| crystal | space group | case | method | remark | specific surface energy [J/m2] | measured |
|---|---|---|---|---|---|---|
| TiRuRhIn | F-43m | (110) surface, 4.4 Å film | HSE06 | doubtful: it includes the strain energy of another functional's geometry | 1.93 | - |
| ZrZn2Ge2(001) slab | Cmcm, #63 | 9.5 Å film | r2SCAN | - | 1.30 | - |
| MoHfSb4(010) slab | Cm, #8 | 5.4 Å film | PET-MAD-S 1.6 (machine-learned potential) | - | 1.15 | - |
| MnSc6As2(10-10) slab | P-62m, #189 | 12.5 Å film | HSE06 | doubtful: it includes the strain energy of another functional's geometry | 1.06 | - |
| fcc platinum(311) slab | - | 5.9 Å film | MEAM (force field) | - | 1.57 | Pt (Fm-3m): mean surface energy 2.28 J/m² (polycrystal) |
| Ni4Mg2C(001) slab | I4_1/amd, #141 | 11.2 Å film | MACE-MPA-0 (machine-learned potential) | - | 1.50 | - |
| K3H2F(100) slab | Immm, #71 | 3.9 Å film | LDA | doubtful: it includes the strain energy of another functional's geometry | 0.36 | - |
| HgCd2S2Se(010) slab | Imm2, #44 | 8.4 Å film | mBEEF | doubtful: it includes the strain energy of another functional's geometry | 0.27 | - |
| PtSr2I(100) slab | P2_1/m, #11 | 12.3 Å film | TM | doubtful: it includes the strain energy of another functional's geometry | 0.40 | - |
| Y2SbTe | P4/mmm | (110) surface, 9.2 Å film | HISS+SOC | doubtful: it includes the strain energy of another functional's geometry | 0.51 | - |
| AuPd2RhMg4(11-20) slab | R-3m, #166 | 4.5 Å film | HSE06 | doubtful: it includes the strain energy of another functional's geometry | 1.09 | - |
| WMo9 | P4/mmm | (110) surface, 8.9 Å film | HSE12 | doubtful: it includes the strain energy of another functional's geometry | 3.47 | - |